Computed values

* CdCl2-type manganous chloride: r²SCAN+U+rVV10 highest phonon frequency 293 cm-1, highest longitudinal phonon frequency at gamma 283 cm-1, mean phonon frequency 168 cm-1, Debye temperature of the mean phonon frequency 323 K, widest phonon gap 0 cm-1, zero point energy 31.3 meV/atom [measured: Debye temperature 327 K (calorimetric, from heat capacity using layer-lattice formula)]
* CsNaS in P4/nmm: r²SCAN+rVV10 highest phonon frequency 269 cm-1, highest longitudinal phonon frequency at gamma 269 cm-1, mean phonon frequency 133 cm-1, Debye temperature of the mean phonon frequency 255 K, widest phonon gap 12 cm-1, zero point energy 24.7 meV/atom
* Er3CuGeS7 in P63: r2SCAN highest phonon frequency 433 cm-1, highest longitudinal phonon frequency at gamma 433 cm-1, mean phonon frequency 204 cm-1, Debye temperature of the mean phonon frequency 391 K, widest phonon gap 25 cm-1, zero point energy 37.9 meV/atom
* thulium oxysulfide in P$\bar{3}$m1, #164: r2SCAN highest phonon frequency 572 cm-1, highest longitudinal phonon frequency at gamma 571 cm-1, mean phonon frequency 282 cm-1, Debye temperature of the mean phonon frequency 541 K, widest phonon gap 0 cm-1, zero point energy 52.4 meV/atom